First-principles data

formula  space group  case  theory  remark  isotropic ⁵⁷Fe hyperfine coupling a [MHz]  axial ⁵⁷Fe hyperfine coupling b (A∥ = a + 2b) [MHz]
HfSiO4  I41/amd  Fe on Hf's site, charge -2, spin 2, about D2d symmetry, nucleus: Fe with 8 O at 2.16 to 2.39 Å, part of the defect and with the most spin  PBEsol on HSE06 geometries  transition-metal guests' couplings missed their lab check; the orbital term is left out, and may be large  -19.2  5.49